DFT results

compound  space group  system  method  remark  activation barrier for interstitial hydrogen migration in three dimensions [eV]
Zr₃GeO₈  I4̄2m, tetragonal  -  r²SCAN (on a learned potential's structures, which DFT didn't relax again where its forces were small, with any size correction from that potential's own relaxations)  -  0.999
CaTiMo(PO4)3  R3c  -  r²SCAN+U (on a learned potential's structures, which DFT didn't relax again where its forces were small, with any size correction from that potential's own relaxations)  here with no correction for the supercell's size  1.619
Sc₄HfCo₅  P4/mmm, tetragonal  ion: H, by: interstitial, directions: 3  r²SCAN (on a learned potential's structures, which DFT didn't relax again where its forces were small, with any size correction from that potential's own relaxations)  -  1.287
MgZn3O4  Pmn21  ion: H, by: interstitial, directions: 3  r²SCAN (on a learned potential's structures, which DFT didn't relax again where its forces were small, with any size correction from that potential's own relaxations)  here with no correction for the supercell's size  0.747
NaCaMnO₄  Cmcm, orthorhombic  -  r²SCAN+U (on a learned potential's structures, which DFT didn't relax again where its forces were small, with any size correction from that potential's own relaxations)  here with no correction for the supercell's size  0.919
LiIn(CO₃)₂  R3̄, rhombohedral  ion: H, by: interstitial, directions: 3  r²SCAN (on a learned potential's structures, which DFT didn't relax again where its forces were small, with any size correction from that potential's own relaxations)  here with no correction for the supercell's size  0.546
Sc₆Mg₂O  Fm3̄m, cubic  -  r²SCAN (on a learned potential's structures, which DFT didn't relax again where its forces were small, with any size correction from that potential's own relaxations)  -  0.592
Mn3SiO4F2  Pnma  -  r²SCAN+U (on a learned potential's structures, which DFT didn't relax again where its forces were small, with any size correction from that potential's own relaxations)  -  1.109